Calculated properties

- PdTiS2 [P3m1]: r2SCAN+rVV10 density 5.21 g/cm^3, energy relative to the most stable decomposition products 157 meV/atom, cohesive energy 4.90 eV atom⁻¹
- monoclinic In<sub>2</sub>TeSe<sub>2</sub> [Cc]: r2SCAN+rVV10 density 5.44 g/cm^3, energy relative to the most stable decomposition products 15 meV/atom, cohesive energy 3.21 eV atom⁻¹
- hexagonal SrHgPb [P6<sub>3</sub>mc]: r²SCAN density 8.99 g/cm^3, energy relative to the most stable decomposition products -41 meV/atom, cohesive energy 2.28 eV atom⁻¹, density of states at the Fermi energy 0.12 per eV per atom
- monoclinic WTeBr<sub>4</sub> [Cc]: r2SCAN+rVV10 density 5.53 g/cm^3, cohesive energy 3.21 eV atom⁻¹
- tetragonal ThNF [P4/nmm]: r2SCAN+rVV10 density 9.24 g/cm^3, energy relative to the most stable decomposition products 10 meV/atom, cohesive energy 7.18 eV atom⁻¹
- Rb3TaO4 [I-42m]: r2SCAN+rVV10 density 4.72 g/cm^3, cohesive energy 5.18 eV atom⁻¹
- cubic Co<sub>2</sub>VSn [Fm-3m]: r²SCAN density 8.95 g/cm^3, energy relative to the most stable decomposition products -2 meV/atom, cohesive energy 4.43 eV atom⁻¹, density of states at the Fermi energy 0.91 per eV per atom
- monoclinic TiH<sub>2</sub>Se<sub>3</sub> [P2<sub>1</sub>]: r2SCAN+D4 density 3.54 g/cm^3, energy relative to the most stable decomposition products 51 meV/atom, density of states at the Fermi energy 0.07 per eV per atom